First-principles data

| crystal | space group | system | method | remark | density of states N(E) averaged over approximately E$_{F}$ ± 0.2 eV [states/eV per atom] |
|---|---|---|---|---|---|
| Mg3Ru2PtSn3 | P-62m | - | BEEF-vdW | doubtful | 0.498 |
| Ir2PdSi2 | P4/mbm | (100) surface, 7.0 Å film | BLYP | - | 0.482 |